Compound; Space group; Theory; Formation enthalpy [eV/atom]
NaC8; R3m, rhombohedral; r2SCAN+rVV10; 0.03